Q: What does GGA-PBE give for ZrW₄C₅ (R-3m, #166)?
A: The formation energy is -0.21 eV/atom.

Task: estimate the r²SCAN result for MnIF7 (P4/nmm).
Answer: formation energy -2.00 eV/atom

Task: estimate the r²SCAN result for YFeI (P-3m1, #164).
Answer: formation energy -0.70 eV/atom

Task: estimate the r²SCAN result for Pd₂CdAs (Cmcm, #63).
Answer: formation energy -0.35 eV/atom

Q: What does r²SCAN give for Mn2CoGa (Ama2)?
A: The formation energy is -0.18 eV/atom.

Q: What does r²SCAN give for RbMnO₂ (P-62c, #190)?
A: The formation energy is -1.83 eV/atom.

Q: What does r2SCAN+D3 give for Bi₂RhS₄Br (C2/m, #12)?
A: The formation energy is -0.54 eV/atom.

Q: What does r²SCAN give for SmCu₅Sn (Pnma, #62)?
A: The formation energy is -0.27 eV/atom.

Q: What does r²SCAN give for Pt₅HgP (P4/mmm, #123)?
A: The formation energy is -0.25 eV/atom.

Task: estimate the r2SCAN+rVV10 result for NaBiTe₂ (R-3m, #166).
Answer: formation energy -0.64 eV/atom

Task: estimate the r2SCAN+rVV10 result for Li₂Mn₂PN (P4mm, #99).
Answer: formation energy -0.58 eV/atom

Task: estimate the r2SCAN+U result for CaYMoO₄ (P4₁22, #91).
Answer: formation energy -3.03 eV/atom

Task: estimate the r2SCAN+rVV10 result for Al2ClF5 (Cmcm).
Answer: formation energy -3.47 eV/atom

Task: estimate the r²SCAN result for IrCuSi (Pnma, #62).
Answer: formation energy -0.39 eV/atom

When TlOH (phase not stated) is measured, the formation enthalpy is -57.44 kcal/mol (298 K).
Q: What does rev-vdW-DF2 give for TlOH (R-3m, #166)?
A: The formation energy is -0.83 eV/atom.

Q: What does r2SCAN+rVV10 give for MnBi₂ (I4/mcm, #140)?
A: The formation energy is 0.07 eV/atom.